DFT results

crystal & space group & method & remark & result \\
\hline
trigonal TiTeSe & P3m1 & r²SCAN+D4 & - & E$_p$,mid/E$_p$,max of the three principal plasma energies 1; fraction of incident solar radiation absorbed by a flat surface 56 % \\
tetragonal Cu$_2$PrSi$_2$ & I4/mmm & r2SCAN meta-GGA & - & E$_p$,mid/E$_p$,max of the three principal plasma energies 0.98; fraction of incident solar radiation absorbed by a flat surface 46 %; T$_{vis}$ (daylight, 10 nm thick film) 27 %; plasmonic quality factor −ε$_1$/ε$_2$ at 633 nm 0.00; optical reflectance for 633 nm light 53 %; reflectivity difference ΔR between polarisations at λ = 633 nm 1 points \\
MnFeCo2 & P4/mmm & r2SCAN meta-GGA & - & E$_p$,mid/E$_p$,max of the three principal plasma energies 0.95; fraction of incident solar radiation absorbed by a flat surface 43 %; T$_{vis}$ (daylight, 10 nm thick film) 19 %; plasmonic quality factor −ε$_1$/ε$_2$ at 633 nm 0.00; optical reflectance for 633 nm light 54 %; reflectivity difference ΔR between polarisations at λ = 633 nm 0 points \\
ZrTaSb & Pnma & r2SCAN meta-GGA & - & E$_p$,mid/E$_p$,max of the three principal plasma energies 0.97; fraction of incident solar radiation absorbed by a flat surface 44 %; T$_{vis}$ (daylight, 10 nm thick film) 23 %; plasmonic quality factor −ε$_1$/ε$_2$ at 633 nm 0.00; optical reflectance for 633 nm light 54 %; reflectivity difference ΔR between polarisations at λ = 633 nm 5 points \\
hexagonal BaRh$_6$B$_4$ & P6/mmm & r2SCAN meta-GGA & - & E$_p$,mid/E$_p$,max of the three principal plasma energies 0.61; fraction of incident solar radiation absorbed by a flat surface 47 %; T$_{vis}$ (daylight, 10 nm thick film) 32 %; plasmonic quality factor −ε$_1$/ε$_2$ at 633 nm 0.11; optical reflectance for 633 nm light 54 %; reflectivity difference ΔR between polarisations at λ = 633 nm 9 points \\
cubic TiW$_3$ & Fm$\bar{3}$m & r2SCAN meta-GGA & - & E$_p$,mid/E$_p$,max of the three principal plasma energies 1; fraction of incident solar radiation absorbed by a flat surface 36 %; T$_{vis}$ (daylight, 200 nm thick film) 0.00 %; plasmonic quality factor −ε$_1$/ε$_2$ at 555 nm 0.00; optical reflectance for 555 nm light 54 %; reflectivity difference ΔR between polarisations at λ = 555 nm 0 points \\
orthorhombic TaFeGe & Pnma & r2SCAN meta-GGA & - & E$_p$,mid/E$_p$,max of the three principal plasma energies 0.96; fraction of incident solar radiation absorbed by a flat surface 45 %; T$_{vis}$ (daylight, 200 nm thick film) 0.00 %; plasmonic quality factor −ε$_1$/ε$_2$ at 555 nm 0.00; optical reflectance for 555 nm light 49 %; reflectivity difference ΔR between polarisations at λ = 555 nm 1 points \\
monoclinic FeCo$_4$Al & C2/m & r2SCAN meta-GGA & - & E$_p$,mid/E$_p$,max of the three principal plasma energies 0.93; fraction of incident solar radiation absorbed by a flat surface 36 %; plasmonic quality factor −ε$_1$/ε$_2$ at 1064 nm 0.83; optical reflectance for 1064 nm light 74 %; reflectivity difference ΔR between polarisations at λ = 1064 nm 12 points \\
cubic Li$_2$PtIn & F$\bar{4}$3m & r2SCAN meta-GGA & - & E$_p$,mid/E$_p$,max of the three principal plasma energies 1; fraction of incident solar radiation absorbed by a flat surface 22 %; T$_{vis}$ (daylight, 10 nm thick film) 50 %; plasmonic quality factor −ε$_1$/ε$_2$ at 532 nm 1.85; optical reflectance for 532 nm light 75 %; reflectivity difference ΔR between polarisations at λ = 532 nm 0 points \\
hexagonal SrGa$_2$ & P6/mmm & r2SCAN meta-GGA & - & E$_p$,mid/E$_p$,max of the three principal plasma energies 1; fraction of incident solar radiation absorbed by a flat surface 53 %; T$_{vis}$ (daylight, 10 nm thick film) 44 %; plasmonic quality factor −ε$_1$/ε$_2$ at 250 nm 0.31; optical reflectance for 250 nm light 49 %; reflectivity difference ΔR between polarisations at λ = 250 nm 11 points \\
tetragonal PbLa$_3$O$_2$ & I4/mmm & r2SCAN meta-GGA & - & E$_p$,mid/E$_p$,max of the three principal plasma energies 1; fraction of incident solar radiation absorbed by a flat surface 57 %; T$_{vis}$ (daylight, 200 nm thick film) 0.00 %; plasmonic quality factor −ε$_1$/ε$_2$ at 555 nm 0.00; optical reflectance for 555 nm light 44 %; reflectivity difference ΔR between polarisations at λ = 555 nm 2 points \\
ScGa & Cmcm & r2SCAN meta-GGA & - & E$_p$,mid/E$_p$,max of the three principal plasma energies 0.91; fraction of incident solar radiation absorbed by a flat surface 48 %; T$_{vis}$ (daylight, 10 nm thick film) 36 %; plasmonic quality factor −ε$_1$/ε$_2$ at 633 nm 0.15; optical reflectance for 633 nm light 51 %; reflectivity difference ΔR between polarisations at λ = 633 nm 22 points \\
orthorhombic ordered HfGe$_{0.5}$Si$_{0.5}$ & Amm2 & r2SCAN meta-GGA & - & E$_p$,mid/E$_p$,max of the three principal plasma energies 0.89; fraction of incident solar radiation absorbed by a flat surface 45 %; T$_{vis}$ (daylight, 10 nm thick film) 25 %; plasmonic quality factor −ε$_1$/ε$_2$ at 633 nm 0.00; optical reflectance for 633 nm light 50 %; reflectivity difference ΔR between polarisations at λ = 633 nm 4 points \\
orthorhombic NbMo$_5$ & Cmmm & r2SCAN meta-GGA & - & E$_p$,mid/E$_p$,max of the three principal plasma energies 0.97; fraction of incident solar radiation absorbed by a flat surface 33 %; T$_{vis}$ (daylight, 200 nm thick film) 0.00 %; plasmonic quality factor −ε$_1$/ε$_2$ at 555 nm 0.00; optical reflectance for 555 nm light 59 %; reflectivity difference ΔR between polarisations at λ = 555 nm 1 points \\
β-Nb$_2$N & - & r2SCAN meta-GGA & - & E$_p$,mid/E$_p$,max of the three principal plasma energies 0.79; fraction of incident solar radiation absorbed by a flat surface 44 %; T$_{vis}$ (daylight, 10 nm thick film) 18 %; plasmonic quality factor −ε$_1$/ε$_2$ at 633 nm 0.00; optical reflectance for 633 nm light 56 %; reflectivity difference ΔR between polarisations at λ = 633 nm 8 points \\
hexagonal Rh$_2$In$_5$ & P6$_3$/mmc & r2SCAN meta-GGA & - & E$_p$,mid/E$_p$,max of the three principal plasma energies 1; fraction of incident solar radiation absorbed by a flat surface 44 %; plasmonic quality factor −ε$_1$/ε$_2$ at 1064 nm 0.00; optical reflectance for 1064 nm light 59 %; reflectivity difference ΔR between polarisations at λ = 1064 nm 5 points \\
trigonal PtBi$_2$ & P31m & r2SCAN meta-GGA & - & E$_p$,mid/E$_p$,max of the three principal plasma energies 0.76; fraction of incident solar radiation absorbed by a flat surface 36 %; T$_{vis}$ (daylight, 10 nm thick film) 14 %; plasmonic quality factor −ε$_1$/ε$_2$ at 633 nm 0.15; optical reflectance for 633 nm light 64 %; reflectivity difference ΔR between polarisations at λ = 633 nm 0 points \\
rhombohedral Mo$_6$Fe$_7$ & R$\bar{3}$m & r2SCAN meta-GGA & - & E$_p$,mid/E$_p$,max of the three principal plasma energies 1; fraction of incident solar radiation absorbed by a flat surface 34 %; T$_{vis}$ (daylight, 10 nm thick film) 13 %; plasmonic quality factor −ε$_1$/ε$_2$ at 633 nm 0.08; optical reflectance for 633 nm light 64 %; reflectivity difference ΔR between polarisations at λ = 633 nm 3 points \\
Ti4CO5 & C2/m & r2SCAN meta-GGA & - & E$_p$,mid/E$_p$,max of the three principal plasma energies 0.78; fraction of incident solar radiation absorbed by a flat surface 66 %; T$_{vis}$ (daylight, 10 nm thick film) 72 %; plasmonic quality factor −ε$_1$/ε$_2$ at 633 nm 0.00; optical reflectance for 633 nm light 20 %; reflectivity difference ΔR between polarisations at λ = 633 nm 14 points \\
orthorhombic BaCuSn$_2$ & Cmcm & r²SCAN+rVV10 & - & E$_p$,mid/E$_p$,max of the three principal plasma energies 0.96; fraction of incident solar radiation absorbed by a flat surface 47 %; T$_{vis}$ (daylight, 10 nm thick film) 31 %; plasmonic quality factor −ε$_1$/ε$_2$ at 633 nm 0.00; optical reflectance for 633 nm light 49 %; reflectivity difference ΔR between polarisations at λ = 633 nm 8 points \\
WC-type ZrSe & P$\bar{6}$m2 & r2SCAN meta-GGA & only rough, in a semimetal & E$_p$,mid/E$_p$,max of the three principal plasma energies 0.83 \\
hexagonal Cs$_6$ReAs$_4$ & P6$_3$mc & r²SCAN+rVV10 & - & E$_p$,mid/E$_p$,max of the three principal plasma energies 0.49; fraction of incident solar radiation absorbed by a flat surface 76 %; T$_{vis}$ (daylight, 10 nm thick film) 67 %; plasmonic quality factor −ε$_1$/ε$_2$ at 633 nm 0.00; optical reflectance for 633 nm light 16 %; reflectivity difference ΔR between polarisations at λ = 633 nm 4 points \\
Sr2AgIn3 & P3m1 & r2SCAN meta-GGA & - & E$_p$,mid/E$_p$,max of the three principal plasma energies 0.87; fraction of incident solar radiation absorbed by a flat surface 41 %; T$_{vis}$ (daylight, 10 nm thick film) 25 %; plasmonic quality factor −ε$_1$/ε$_2$ at 633 nm 0.10; optical reflectance for 633 nm light 61 %; reflectivity difference ΔR between polarisations at λ = 633 nm 4 points \\
orthorhombic Nb$_4$SnC$_2$ & Cmcm & r2SCAN meta-GGA & - & E$_p$,mid/E$_p$,max of the three principal plasma energies 0.83; fraction of incident solar radiation absorbed by a flat surface 42 %; T$_{vis}$ (daylight, 10 nm thick film) 23 %; plasmonic quality factor −ε$_1$/ε$_2$ at 633 nm 0.06; optical reflectance for 633 nm light 57 %; reflectivity difference ΔR between polarisations at λ = 633 nm 4 points \\
cubic V$_4$W$_3$Al & Im$\bar{3}$m & r2SCAN meta-GGA & - & E$_p$,mid/E$_p$,max of the three principal plasma energies 1; fraction of incident solar radiation absorbed by a flat surface 37 %; T$_{vis}$ (daylight, 10 nm thick film) 22 %; plasmonic quality factor −ε$_1$/ε$_2$ at 633 nm 0.15; optical reflectance for 633 nm light 58 %; reflectivity difference ΔR between polarisations at λ = 633 nm 0 points \\
orthorhombic Ni$_3$Cu$_{13}$ & Amm2 & r2SCAN meta-GGA & - & E$_p$,mid/E$_p$,max of the three principal plasma energies 0.95; fraction of incident solar radiation absorbed by a flat surface 28 %; T$_{vis}$ (daylight, 200 nm thick film) 0.00 %; plasmonic quality factor −ε$_1$/ε$_2$ at 555 nm 0.76; optical reflectance for 555 nm light 66 %; reflectivity difference ΔR between polarisations at λ = 555 nm 3 points \\
orthorhombic Mn$_5$Al & Cmmm & r2SCAN meta-GGA & - & E$_p$,mid/E$_p$,max of the three principal plasma energies 1; fraction of incident solar radiation absorbed by a flat surface 43 %; T$_{vis}$ (daylight, 10 nm thick film) 25 %; plasmonic quality factor −ε$_1$/ε$_2$ at 633 nm 0.02; optical reflectance for 633 nm light 54 %; reflectivity difference ΔR between polarisations at λ = 633 nm 0 points \\
TaRhP & Pnma & r2SCAN meta-GGA & - & E$_p$,mid/E$_p$,max of the three principal plasma energies 0.97; fraction of incident solar radiation absorbed by a flat surface 48 %; T$_{vis}$ (daylight, 10 nm thick film) 20 %; plasmonic quality factor −ε$_1$/ε$_2$ at 633 nm 0.00; optical reflectance for 633 nm light 53 %; reflectivity difference ΔR between polarisations at λ = 633 nm 5 points \\
ZrW2 & Fd-3m & r2SCAN meta-GGA & - & E$_p$,mid/E$_p$,max of the three principal plasma energies 1; fraction of incident solar radiation absorbed by a flat surface 41 %; T$_{vis}$ (daylight, 200 nm thick film) 0.00 %; plasmonic quality factor −ε$_1$/ε$_2$ at 555 nm 0.00; optical reflectance for 555 nm light 60 %; reflectivity difference ΔR between polarisations at λ = 555 nm 0 points \\
tetragonal Nb$_4$NiSi & P4/mcc & r2SCAN meta-GGA & - & E$_p$,mid/E$_p$,max of the three principal plasma energies 0.66; fraction of incident solar radiation absorbed by a flat surface 39 %; T$_{vis}$ (daylight, 10 nm thick film) 15.3 %; plasmonic quality factor −ε$_1$/ε$_2$ at 555 nm 0.08; optical reflectance for 555 nm light 60 %; reflectivity difference ΔR between polarisations at λ = 555 nm 7 points \\
monoclinic Sc$_4$SbS$_2$ & C2/m & r²SCAN+rVV10 & - & E$_p$,mid/E$_p$,max of the three principal plasma energies 0.92; fraction of incident solar radiation absorbed by a flat surface 49 %; T$_{vis}$ (daylight, 200 nm thick film) 0.00 %; plasmonic quality factor −ε$_1$/ε$_2$ at 555 nm 0.08; optical reflectance for 555 nm light 46 %; reflectivity difference ΔR between polarisations at λ = 555 nm 6 points \\
cubic TiTa$_2$Mo & F$\bar{4}$3m & r2SCAN meta-GGA & - & E$_p$,mid/E$_p$,max of the three principal plasma energies 1; fraction of incident solar radiation absorbed by a flat surface 33 %; T$_{vis}$ (daylight, 200 nm thick film) 0.00 %; plasmonic quality factor −ε$_1$/ε$_2$ at 555 nm 0.00; optical reflectance for 555 nm light 45 %; reflectivity difference ΔR between polarisations at λ = 555 nm 0 points \\